* BaAlGaPo4 (I222): HSE formation energy -0.78 eV atom⁻¹
* MoTi2C2Si (No. 186): GGA-PBEsol formation energy -0.74 eV atom⁻¹
* cadmium pyroarsenate (No. 15): r²SCAN formation energy -1.42 eV atom⁻¹
* Au7Ni (No. 225): LDA formation energy 0.05 eV atom⁻¹
* Ag2CoSnS4 (I-42m): PET-OMat-S (machine-learned potential) (remark: not the ground state) formation energy -0.23 eV atom⁻¹
* Ga4Ta2Sc (No. 139): optB88-vdW (remark: doubtful: it includes the strain energy of another functional's geometry) formation energy -0.33 eV atom⁻¹
* TiCo4Pt (F-43m): RPA@PBEsol (remark: doubtful: it includes the strain energy of another functional's geometry) formation energy -0.28 eV atom⁻¹
* TlRb2SbO4 (No. 44): r²SCAN formation energy -1.49 eV atom⁻¹
* Y3ZnNiCuAl3 (P-6): HSE (remark: doubtful: it includes the strain energy of another functional's geometry) formation energy -0.56 eV atom⁻¹
* Co8Pd (No. 139): r2SCAN+rVV10 formation energy 0.01 eV atom⁻¹
* CaMgAuAl (Cmc21): optB88-vdW (remark: doubtful: it includes the strain energy of another functional's geometry) formation energy -0.63 eV atom⁻¹
* MgAl2F8 (C2/m): PET-MAD-S 1.6+D3(BJ) (machine-learned potential) formation energy -3.73 eV atom⁻¹
* Al5Ru (No. 140): WC (remark: doubtful: it includes the strain energy of another functional's geometry) formation energy -0.32 eV atom⁻¹
* tantalum monosulfide (No. 187): r²SCAN formation energy -0.79 eV atom⁻¹
* Ta4GeSi (No. 97): PET-OMat-S (machine-learned potential) formation energy -0.41 eV atom⁻¹
* HfCuPd3Zn (R3m): N12 formation energy -0.38 eV atom⁻¹
* ZrRuTe (F-43m): N12 formation energy -0.71 eV atom⁻¹
* strontium aluminate (No. 227): LDA (remark: doubtful: it includes the strain energy of another functional's geometry) formation energy -3.18 eV atom⁻¹; vs experiment: SrAl2O4 (P21): formation enthalpy -2338.9 kJ/mol, or -3.463 eV/atom (298 K)
* PtPbZrS6 (No. 156): LDA (remark: doubtful: it includes the strain energy of another functional's geometry) formation energy -0.76 eV atom⁻¹
* MgAuAs (P63mc): PET-MAD-S 1.6 (machine-learned potential) formation energy -0.39 eV atom⁻¹
* In4B2As3Sb3 (No. 156): HSE (remark: doubtful: it includes the strain energy of another functional's geometry) formation energy 0.27 eV atom⁻¹
* BiCaTe3 (No. 12): LDA (remark: doubtful: it includes the strain energy of another functional's geometry) formation energy -0.55 eV atom⁻¹
* Ti2Se (P63/mmc): GGA-PBEsol formation energy -0.78 eV atom⁻¹
* Zn2Pt2IrNiTa2 (No. 21): r2SCAN+rVV10 formation energy -0.52 eV atom⁻¹
* BiAu5F8 (No. 12): WC formation energy -0.88 eV atom⁻¹
* Al4NiRu3 (No. 47): r²SCAN formation energy -0.76 eV atom⁻¹
* Rb4SeTe (R-3m): GGA-PBEsol formation energy -1.02 eV atom⁻¹
* HgMg3O4 (No. 187): HSE formation energy -1.99 eV atom⁻¹
* lithium aluminum disulfide (No. 122): rSCAN formation energy -1.50 eV atom⁻¹
* RuIrW2 (No. 65): GGA-PBEsol formation energy -0.13 eV atom⁻¹
* PtZrGe (No. 189): GGA-PBEsol formation energy -1.01 eV atom⁻¹
* full-Heusler AlFe2Ta: r²SCAN formation energy -0.30 eV atom⁻¹